Calculated properties

Ga5P3Sb2 (R3m) / DFT (PBEsol) (remark: without LO-TO splitting) / ω_max(Γ) 356 cm^-1
KClF6 (R-3, #148) / DFT (PBEsol) (remark: without LO-TO splitting) / ω_max(Γ) 582 cm^-1
MgAgBi (P63mc, #186) / SevenNet-0 (machine-learned potential) (remark: without LO-TO splitting) / ω_max(Γ) 140 cm^-1
ordered In0.25Al0.25Ga0.5Sb (Amm2, #38) / PET-OMAD-S (machine-learned potential) (remark: without LO-TO splitting) / ω_max(Γ) 309 cm^-1
Zr3SeS5 (R3, #146), (0001) biaxial strain, ε = -1% / HSE06+D3 (remark: without LO-TO splitting) / ω_max(Γ) 342 cm^-1
ScTiP2 (R-3m, #166), at 10 gigapascals / HSE06 hybrid DFT (remark: without LO-TO splitting) / ω_max(Γ) 425 cm^-1
ZnPt2Si2 (C2/m) / DFT (PBEsol) (remark: without LO-TO splitting) / ω_max(Γ) 447 cm^-1
ZnNi2Sb (Fm-3m, #225) / r2SCAN meta-GGA (remark: without LO-TO splitting) / ω_max(Γ) 178 cm^-1
Cs2SrMgBi2 (P-4m2) / r2SCAN meta-GGA (remark: without LO-TO splitting) / ω_max(Γ) 177 cm^-1
ordered GaAs0.25P0.25Sb0.5 (I-4, #82), [100] axis strained uniaxially by +0.5% / DFT (PBEsol) (remark: without LO-TO splitting) / ω_max(Γ) 339 cm^-1
SnZnTe2 (P3m1, #156) / DFT-LDA (remark: without LO-TO splitting) / ω_max(Γ) 231 cm^-1
ordered InAs0.25P0.75 (Pm-3m, #221), [110] axis strained uniaxially by +1% / GFN1-xTB (tight binding) (remark: without LO-TO splitting) / ω_max(Γ) 277 cm^-1
K2ScH5 (P4/mmm, #123) / DFT (PBEsol) (remark: without LO-TO splitting) / ω_max(Γ) 1639 cm^-1
BaAgSn (P63/mmc, #194) / r2SCAN+SOC (remark: without LO-TO splitting) / ω_max(Γ) 153 cm^-1
SrCu (R-3m, #166), [0001] axis strained uniaxially by -1% / r2SCAN meta-GGA (remark: without LO-TO splitting) / ω_max(Γ) 173 cm^-1
BaAuIn3 (I4mm, #107), (110) biaxial strain, ε = -1% / PET-MAD-S 1.6 (machine-learned potential) (remark: without LO-TO splitting) / ω_max(Γ) 157 cm^-1